{"compound": "Rb2K2CdP2 (rubidium potassium cadmium phosphide)", "space_group": "#166", "system": "(11-20) surface plane, 8.7 Å film", "method": "r2SCAN", "surface energy [J/m²]": 0.3}
{"compound": "Hf2AlN (hafnium aluminum nitride)", "space_group": "#166", "system": "(11-20) surface plane, 7.9 Å film", "method": "SevenNet-0 (machine-learned potential)", "surface energy [J/m²]": 1.7}
{"compound": "Pd2P (palladium phosphide)", "space_group": "#225", "system": "(110) surface plane, 10.0 Å film", "method": "PBEsol", "surface energy [J/m²]": 1.0}
{"compound": "ZrPdGe (zirconium palladium germanide)", "space_group": "#62", "system": "(001) surface plane, 7.7 Å film", "method": "PET-OMat-S (machine-learned potential)", "surface energy [J/m²]": 1.9}
{"compound": "V5GaAl2 intermetallic", "space_group": "#139", "system": "(100) surface plane, 9.1 Å film", "method": "HSE06", "remark": "doubtful: it includes the strain energy of another functional's geometry", "surface energy [J/m²]": 2.1}
{"compound": "WCr2 intermetallic", "space_group": "#194", "system": "(10-10) surface plane, 4.1 Å film", "method": "r2SCAN", "surface energy [J/m²]": 3.6}
{"compound": "Hg2ZnS3 (mercury zinc sulfide)", "space_group": "#36", "system": "(100) surface plane, 12.1 Å film", "method": "PET-OMat-S (machine-learned potential)", "surface energy [J/m²]": 0.2}
{"compound": "BaZnIn intermetallic", "space_group": "#12", "system": "(010) surface plane, 10.0 Å film", "method": "PBEsol", "surface energy [J/m²]": 0.6}